Calculated properties

compound & symmetry & system & method & result \\
\hline
PtCu3 & Pm-3m & Mn substituting for Pt (Mn_Pt), 1 in 8 & DFT (r2SCAN) & lattice constant a 3.682 Å; mean distance from the doped site to its 12 nearest neighbours 2.595 Å; change in volume per atom -0.092 % \\
In2Al6SnSb7 & Imm2 & far pair & DFT (r2SCAN) & lattice constant a 8.841 Å; lattice constant b 8.734 Å; lattice constant c 25.58 Å; shortest distance between the two Sn atoms 7.546 Å \\
Sr2Au2Bi & P4/mbm & Pt substituting for Au (Pt_Au), 1 in 12 & DFT (r2SCAN) & lattice constant a 8.171 Å; lattice constant c 4.276 Å; mean distance from the doped site to its nearest neighbour 2.786 Å; change in volume per atom -0.421 % \\
CdZn7Te8 & P3m1 & - & hybrid DFT (HSE06) & lattice constant a 4.370 Å; lattice constant c 28.83 Å \\